Calculated properties

Compound & Symmetry & System & Method & Solution energy of Hf relative to its pure element [eV] & Enthalpy of solution of Hf at saturation [eV] & Relaxation volume of the Hf solute [Å3] \\
\hline
MgSc2NbN4 & Cmmm & dilute Hf impurity & DFT-r2SCAN & -3.77 & -0.24 & 3.0 \\